Computed values

Ca2N2Pt (No. 71); HSE06; assured HSE06 hole DOS effective mass 1.03 m₀
Ca7N6Sn (No. 72); HSE06; assured HSE06 hole DOS effective mass 6.15 m₀
Dy2GeI2 (R-3m); HSE06 (remark: without spin-orbit coupling); assured HSE06 hole DOS effective mass 1.44 m₀